Calculated properties

| Formula | Space group | Case | Functional | Remark | Result |
|---|---|---|---|---|---|
| amorphous In-Ga-O with In:Ga = 1:5 | - | O atom (bonded to 1 In and 2 Ga; to 1 In and 3 Ga without the defect; 2.95 Å from the defect) at interstitial H (charge -1; as a hydroxyl; nearest metals Ga at 2.2 Å, Ga at 2.3 Å, In at 2.7 Å, Ga at 3.3 Å and Ga at 3.6 Å) | r2SCAN | not checked against measurements; a learned potential made the glass; the structure isn't a minimum in HSE06; it may ionize in a larger cell; metals trap two of the electrons, and in HSE06 such forms are almost never as stable as charge +1; without the cell's charged background, about 0.2 eV higher per unit of positive charge; with the core hole its sign may differ | initial-state oxygen 1s core-electron binding energy minus its mean value in the film without defects -0.06 eV; initial-state contribution to the O 1s binding energy shift, referenced to the same atom with no defect present -0.28 eV |
| zinc-blende CdTe | F-43m, No. 216 | substitutional tin impurity at the cadmium site, in the growth that favours it most, with chemical potentials relative to the elements of 0 eV for Sn and -0.47 eV for Cd | r2SCAN+rVV10 with HSE06 band edges | not checked against measurements | E_f(q = +2, E_F = E_VBM) -0.45 eV; E_f(q = +1, E_F = E_VBM) 0.13 eV; E_f(q = 0, E_F = E_VBM) 1.11 eV; formation energy for E_F in the middle of the band gap 0.91 eV |
| beta-Ga2O3 | - | substitutional phosphorus impurity at the oxygen site, on the O site with 4 Ga neighbours at a mean 2.01 Å, net spin 1 μB at charge +4 and 0 μB at charge +3 | r2SCAN | it has rearranged away from the named sites; one charge is never the lowest (negative U); the same atoms are lower as another defect; an unsure charge correction; one vibration describes it poorly; such values missed their lab check | Huang–Rhys factor S for relaxation in charge state +4 from the geometry of charge state +3 38; ħω_eff, charge state q = +4, along the +4/+3 configuration coordinate 25 meV; Huang–Rhys factor S for relaxation in charge state +3 from the geometry of charge state +4 61; ħω_eff, charge state q = +3, along the +4/+3 configuration coordinate 26 meV; photoluminescence linewidth at 0 K for recombination of a conduction-band electron with the defect in charge state +4 0.40 eV |
| beta-N4Si3 | P63/m, No. 176 | pair made of a vacancy on the nitrogen sublattice and a substitutional hafnium impurity at the silicon site, on the N site with 3 Si neighbours at a mean 1.73 Å, net spin 0 μB at charge -1 and 1 μB at charge -2, in a metastable form at charge -2 | HISS + one-dimensional multiphonon theory with HSE06 coupling | other routes probably dominate; such values missed their lab check badly, and real capture can be far faster | σ_n(T = 300 K) for direct multiphonon capture of an electron at a defect of charge -1 1.4e-21 cm² |
| amorphous ZrF4 model | - | reaction ZrH2* + F* + H2(g) → ZrH3* + HF(g) at a top Zr atom (originally bonded to 6 F), 1.39 nm² cell | RPBE//r2SCAN+rVV10 | not checked against measurements; one site of one small amorphous model | ΔE of ligand uptake 1.48 eV |
| ordered In0.5Al0.5P | P-4m2, No. 115 | substitutional bismuth impurity at the indium site | r2SCAN with HSE06 band edges | spin-orbit coupling matters here, and is left out | double donor level (2+/1+) above E_v 0.38 eV; double donor level (2+/1+) below E_c 1.89 eV; donor level (1+/0) above E_v 0.95 eV; donor ionization energy (1+/0) 1.31 eV |
| α-SiO2 (quartz) (10-10) with 7.6 vicinal Si–OH per nm² | - | etch step (*O)3Si(OH) + HF(g) + H2O(g) → (*O)3SiF + H2O(g) + H2O(g) (HF replacing OH, with H2O as the proton's relay), 1.31 nm² cell | transition-state theory on r2SCAN+rVV10 | this method missed its lab check on barriers; the products lie above the transition state; the saddle may be that of another motion | log10 of the rate constant in s⁻¹ for passage from the adsorbed state through the TS at 25 °C -7.4; log10 of the rate constant in s⁻¹ for passage from the adsorbed state through the TS at 250 °C 1.5; log10 of the rate constant in s⁻¹ for passage from the adsorbed state through the TS at 600 °C 6.3 |
| tetragonal (P42/nmc) phase of Hf0.5Zr0.5O2 doped with Eu on 12.5% of cation sites, with 3.12% of the O sites vacant for charge compensation | - | stress-free, one quasi-random Hf14Zr14Eu4O62 cell | r2SCAN+rVV10 | the tetragonal cell is distorted, and is tetragonal only on average; nearer to cubic than to tetragonal | Q_Bader(Eu), mean 2.22 e; Q_Bader(Hf), mean 2.73 e; Q_Bader(Zr), mean 2.69 e; Q_Bader(O), mean -1.37 e |
| amorphous HfO2 bearing 6.7 fluorine atoms per square nanometer | - | surface F atom (bonded to Hf, and to Ta of the adsorbate; 2.0 Å below the adsorbate-free surface's top heavy atom) beside intact adsorbed TaCl5, coverage 0.84 per nm² | r2SCAN ΔSCF on r2SCAN+rVV10 geometries | its lab check passed, but had no case like this; one small patch, and a learned potential made the glass; the surface is metastable, as it has a lower form | F 1s core-level binding energy (CLBE, from the surface's pre-adsorption vacuum level, aligned to one measured peak) 691.98 eV |
| zinc-blende GaP | F-43m, No. 216 | pair made of a substitutional magnesium impurity at the gallium site and a substitutional magnesium impurity at the gallium site, charge -1, spin 1/2, about C2v symmetry, nucleus: P with 4 Ga at 2.35 to 2.37 Å, 3.76 Å from the atom with the most spin, mean of 4 alike | r2SCAN on HSE06 geometries | probably depends on the cell's size | local spin population from Voronoi analysis 0.022 electrons |
| Al(C2H5)2(acac) adsorbed on Al/Cu-terminated η2-CuAl(001) (axes b < c < a) | - | acac: acetylacetonate | rev-vdW-DF2 | - | change in zero-point vibrational energy (ZPVE) upon adsorption -0.01 eV; adsorbate net charge from Bader charge analysis -1.68 e; work function shift on adsorption at 1 adsorbate per 1.48 nm² -0.21 eV; largest harmonic frequency of the adsorbed species 3056 1/cm |
| V_O near the SiO2/Ge(001) interface | - | 0.7 Å into the amorphous SiO2 from interface 2, at a site bonded to 1 Ge + 1 Si | r2SCAN | one site in one model; shallow levels aren't counted | stable charge state throughout the Ge band gap 0.00 e |